Calculated properties

amorphous La86Al14 oxide / r2SCAN+rVV10 (remark: a learned potential made the glass) / density 5.904 g/cm^3 / modulus of elasticity 80.4 GPa / average coordination number of the cations 6.13 / avg. bond length 2.396 angstrom / per-atom formation energy -3.61 eV atom⁻¹
a-Ge$_{20}$Sb$_{29}$Si$_{20}$Te$_{31}$ / r2SCAN with HSE06's shift (remark: a learned potential made the glass) / n(1550 nm) 4.642